DFT results

| crystal | case | theory | Si-Br bond distance (bond that forms during the reaction) [Å] | Mayer bond order of the new Si–Br bond made by the reaction |
|---|---|---|---|---|
| pre-reaction complex of the gas-phase ligand exchange MoBr$_4$ + SiH$_2$I$_2$ → MoBr$_3$I + SiH$_2$BrI | triplet multiplicity | ωB97X-D3(BJ) | 3.48 | 0.04 |